| compound | system | theory | remark | Hf 4f7/2 binding energy shift relative to the substrate peak [eV] | Hf 4f7/2 initial-state shift vs. the substrate line [eV] | Hf 4f7/2 XPS shift due to final-state effects, measured from the substrate's own peak [eV] |
|---|---|---|---|---|---|---|
| fluorinated monoclinic HfO2(-111), with 18.3 F per nm² | surface Hf atom (bonded to 4 F and 4 O; 2.2 Å below the adsorbate-free surface's top heavy atom) beside intact adsorbed MeSH, coverage 0.76 per nm² | r²SCAN ΔSCF on r²SCAN+rVV10 geometries | its lab check passed, but had no case like this; the surface is metastable, as it has a lower form; a bond of the surface opens; less sure for a transition metal in a compound | 0.98 | 0.66 | 0.32 |